Calculated properties

Calculations on an N atom (in C10H29N5Ta; bonded to 2 C and Ta; N-C 1.45 to 1.46 Å, N-Ta 1.99 Å) of reacted Ta(NMe2)5 (split into C8H23N4Ta (on N and Si), H (on N) and C2H6N (on Si)) on bare β-Si3N4(0001) (coverage 0.67 per nm²) with r2SCAN on r2SCAN+rVV10 geometries (remark: the surface is metastable, as it has a lower form; other products may be lower) yield a net Bader charge of the nitrogen atom in the ground state of -1.20 e, a final-state partial charge on N from Bader analysis, including the charge of the core hole of -1.16 e and a gain in QTAIM electron population of the adsorbate due to the core hole (exaggerates the charge transfer) of 0.22.